Simulation summary

Compound  Symmetry  System  Method  Result
L21 Co2GeTi  -  (110) biaxial strain, ε = -1%  r2SCAN+SOC  N(E) within ~0.2 eV of EF 0.207 states/eV per atom; maximum local spin moment 1.162 μ_B; maximum absolute local orbital moment 0.028 μ_B
tetragonal HfInZnZr  I4/mmm, tetragonal  under 5 GPa  r2SCAN+D3(BJ)-ATM  N(E) within ~0.2 eV of EF 0.749 states/eV per atom
TaRh2B4  Immm  +1.5% uniaxial strain along [001]  SOGGA11  N(E) within ~0.2 eV of EF 0.232 states/eV per atom; strain energy Es 2.397 meV per atom; uniaxial tensile stress (negative in compression) 5.299 GPa
orthorhombic CaGaSi  Pmmm, orthorhombic  -  hybrid DFT (HSE06)  N(E) within ~0.2 eV of EF 0.289 states/eV per atom